First-principles data

| compound | space group | system | functional | remark | total magnetic moment per cell [Bohr magnetons] | largest single-site spin moment (m_max) [Bohr magnetons] |
|---|---|---|---|---|---|---|
| lanthanum yttrium aluminum oxide (LaYAl₂O₆) | R32 | Al-site Si, 1 in every 8 substituted | r²SCAN | doubtful | 0.407 | 0.023 |
| red copper oxide (Cu₂O) | Pn-3m | Cu-site Ni, 1 in every 16 substituted | r²SCAN | - | 1 | 0.660 |